Mn3Be (I4/mmm) was studied in r²SCAN, where its site magnetic moment (max.) equals 3.31 Bohr magnetons, its spontaneous magnetization equals 0.67 T, its modulus of the electron spin polarization P(EF) equals 61 % and its min(E_non-FM) − EFM equals -240 meV per magnetic atom. Within r2SCAN+U, Fe2MoO6 (P63/mmc) is found to have a site magnetic moment (max.) of 3.82 Bohr magnetons, a spontaneous magnetization of 0.00 T and a min(E_non-FM) − EFM of -197.7 meV per magnetic atom.